monoclinic strontium iridium oxide (Sr3IrO5) in C2/c | hybrid DFT (HSE06) | volume per atom: 15 Å^3/atom
orthorhombic Cs4Ag2TaVS8 in F222 | hybrid DFT (HSE06) | volume per atom: 33 Å^3/atom
monoclinic barium yttrium silicide (BaY3Si2) in P2_1/m | DFT (r2SCAN) | volume per atom: 28 Å^3/atom
trigonal gadolinium indium oxide (GdIn2O4) in P-3m1 | DFT (r2SCAN) | volume per atom: 15 Å^3/atom
HgBeO2 in P21 | r2SCAN+rVV10 | volume per atom: 12 Å^3/atom
trigonal Pt3CTe in P-3m1 | r2SCAN+rVV10 | volume per atom: 18 Å^3/atom
monoclinic bismuth ruthenium oxide (BiRuO5) in C2/c | r2SCAN+rVV10 | volume per atom: 16 Å^3/atom
trigonal magnesium palladium indium antimonide (MgPdInSb3) in P3m1 | r2SCAN+rVV10 | volume per atom: 27 Å^3/atom